{"formula": "Ge3Si3N8", "sg": "R3", "case": "under biaxial strain of -0.75% in the (0001) plane", "xc": "DFT-PBEsol", "strain normal to the (0001) plane [%]": 0.376}
{"formula": "Cd4SSe2Te", "sg": "P-4m2", "case": "-1% [001] uniaxial strain", "xc": "DFT-PBEsol", "volume [Å³/atom]": 28.7}